Calculated properties

When NaAs₃O₄I₂ in No. 38 (at 4 GPa) is calculated with DFT (PBEsol), the average electron effective mass is 0.28 m0.

We ran DFT (LDA) on Ba3Ti2O7 in Imm2 and found that its average electron effective mass is 0.86 m0.

We ran HSE12s on RbSc2TlSe4 in P-6m2 and found that its average electron effective mass is 0.81 m0.

We ran DFT (PBEsol) on indium orthovanadate in No. 88 (+3% shear strain between [100] and [001]) and found that its average electron effective mass is 1.12 m0.

We ran DFT (LDA) on C₁₀H₁₂P₂O₄ in No. 2 (at 0.5 GPa) and found that its average electron effective mass is 1.58 m0.

When C4H4GaI3N2 in P-1 (+1.6% biaxial strain in the (001) plane) is calculated with DFT (LDA), the average electron effective mass is 4.60 m0.

When Xe in P63/mmc (at 2 GPa) is calculated with r2SCAN+D3(BJ), the average electron effective mass is 0.33 m0.

We ran DFT (r2SCAN) on BeHgZn₂Se₄ in No. 160 and found that its average electron effective mass is 0.11 m0.

We ran DFT (r2SCAN) on Na3TaF8 in C2/c (-2% biaxial strain in the (100) plane) (remark: doubtful) and found that its average electron effective mass is 7.86 m0.

When ZnInGaSe3Te in P1 (-1.2% uniaxial strain along [100]) is calculated with DFT (PBEsol), the average electron effective mass is 0.12 m0.

We ran DFT (r2SCAN) on BaNa₂GeSSe₃ in No. 1 and found that its average electron effective mass is 0.48 m0.

When CsAgPdSe₂ in No. 44 is calculated with DFT (r2SCAN) (remark: doubtful: the gap is so narrow that the bands may be inverted), the average electron effective mass is 0.31 m0.